DFT results

orthorhombic Sr3GaP3 in Cmce, evaluated at temperature T = 300 K by r2SCAN+rVV10 → percentage ratio of third-order to harmonic forces under classical thermal sampling 19, 100 × τ_4ph⁻¹/τ_total⁻¹ for heat-carrying modes 5, tunnelling contribution as a percentage of thermal conductivity 9
rhombohedral ZnInAsSe in R3m, evaluated at temperature T = 600 K by r2SCAN+rVV10 → median free path ℓ of the phonons that carry heat 47 nm, median phonon group velocity (heat-carrying modes) 2.1 km s⁻¹, κ-weighted median phonon relaxation time 21 ps